Computed values

crystal	space group	case	experimental value	functional	calculated energy band gap [eV]
Cd4ZnS4Se	R3m	(11-20) surface, 8.2 Å film	-	DFT-LDA	1.6
(1 0 0) Cr₈V surface	I4/mmm	8.5 Å film	-	hybrid DFT (HSE06)	0.0
NaKCs₄As₂	P6̄m2	-	-	hybrid DFT (HSE06)	0.6
NpN (neptunium nitride)	Fm3̄m	(0 0 1) slab, 9.6 Å film	bulk NpN (NaCl type, Fm-3m): band gap 0 eV (metallic, no gap)	HISS	0.0